DFT results

Cl_O in amorphous In-Zn oxide (In:Zn = 1:1) was studied in DD-PBE0 (remark: a learned potential made the glass; not checked against measurements; the sites that gave a value needn't be typical; some of the neutral vacancies are shallow in r2SCAN, and may ionise in a larger cell), where its standard deviation over sites of the Fermi level, counted upwards from the conduction band minimum, at which the ion takes two electrons and parts into a neutral O vacancy and a distant ion (charge +1) equals 0.18 eV.